Calculations on an O atom (bonded to 2 In and 2 Zn; 3.04 Å from the defect) at interstitial H (charge -1; as H on metal; nearest metals Ga at 1.6 Å, In at 2.7 Å, Ga at 2.7 Å, Ga at 2.9 Å and Zn at 2.9 Å) in low-density amorphous structure of InGaZnO₄ at 5.24 grams per cubic centimetre with DFT (r2SCAN) (remark: not checked against measurements; a learned potential made the glass; usually not the lowest form at this charge; without the cell's charged background, about 0.2 eV higher per unit of positive charge; with the core hole its sign may differ) yield an initial-state O 1s binding-energy shift (relative to its element's mean in the defect-free film) of 0.33 eV and an initial-state O 1s binding-energy shift (relative to the same atom without the defect) of -0.13 eV.